DFT results

## initially bare W(110), after adsorbing 14.2 F per nm², 0.85 nm² cell
r2SCAN+rVV10 results
remark: from a provisional projection
mean ICOHP per F-W bond, added F with 2 W neighbors: -3.05 eV
⟨ICOBI⟩(F–W), added F, CN_W = 2: 0.32